Formula & Space group & Case & Method & Remark & Result \\
\hline
S3Te5Zn8 & Pm & neutral zinc vacancy (site 8 of 8), periodic cell with 32 atoms & EV93 & doubtful: the moment doesn't fit the electron count, so bands are partly filled on this k-mesh & computed largest eigenvalue gap in the neighborhood of the Fermi level 1.079 eV; computed highest occupied to lowest unoccupied eigenvalue gap 0.000 eV \\
Ba2FeO6Ru & Fm-3m & oxygen-site nitrogen, 1 of 24 replaced & DFT (PBEsol) & not the ground state; doubtful & a 7.938 Å; avg. dopant–NN distance (2 neighbors) 1.806 Å; change in average atomic volume 0.036 % \\
Au3CuPd2Sn6 & C2/m & (110) surface, 4.1 Å slab & DFT (r2SCAN) & - & WF 4.29 eV \\
Hf3NZr & Pm-3m & neutral zirconium vacancy, periodic cell with 35 atoms & DFT (r2SCAN) & - & mean outward NN displacement Δr around the defect 0.032 Å; largest displacement of a host atom 0.061 Å \\